According to PET-OMAD-S (machine-learned potential), CsPbBr2Cl in P4/mmm (remark: doubtful: the cell and its end members may not have kept one structure) has an energy of mixing from CsPbBr3 and CsPbCl3 in the Pm-3m structure of 1.153 meV/atom.
According to r2SCAN+D3(BJ), Cs2Pb2BrCl5 in I4/mmm (remark: doubtful: it includes the strain energy of another functional's geometry) has an energy of mixing from CsPbBr3 and CsPbCl3 in the Pm-3m structure of 1.660 meV/atom.
According to DFT-PBE, PbCsBrCl<sub>2</sub> perovskite in P4/mmm (remark: doubtful: the cell and its end members may not have kept one structure) has an energy of mixing from CsPbBr3 and CsPbCl3 in the Pm-3m structure of 1.710 meV/atom.
At the r2SCAN+D3(BJ) level, Cs2Pb2Br5Cl in I4/mmm (remark: doubtful: it includes the strain energy of another functional's geometry) shows an energy of mixing from CsPbBr3 and CsPbCl3 in the Pm-3m structure of 1.322 meV/atom.
At the r2SCAN+D3(BJ) level, Pb<sub>2</sub>Cs<sub>2</sub>Br<sub>3</sub>Cl<sub>3</sub> in Fmmm (remark: doubtful: it includes the strain energy of another functional's geometry) shows an energy of mixing from CsPbBr3 and CsPbCl3 in the Pm-3m structure of 2.310 meV/atom.